Simulation summary

compound  symmetry  method  V/N [Å³/atom]
Al7 Co2 Cu2 Ni3  Amm2  MACE-MPA-0 (machine-learned potential)  12.1